DFT results

formula & space group & functional & remark & lowest zone-center optical phonon frequency (negative if imaginary) [cm⁻¹] \\
\hline
Sc2MnAuC & P4/mmm & DFT-PBEsol & not the ground state; doubtful & 77.04 \\
lead iron chloride (PbFe$_{2}$Cl$_{6}$) & No. 162 & MACE-MPA-0 (machine-learned potential) & - & 47.71 \\
Sc$_{4}$Co$_{2}$Cu intermetallic & No. 166 & MACE-MPA-0 (machine-learned potential) & - & 95.29 \\
Mg$_{2}$Ge$_{2}$BiSb$_{3}$ & No. 5 & PET-MAD-S 1.6 (machine-learned potential) & - & 41.29 \\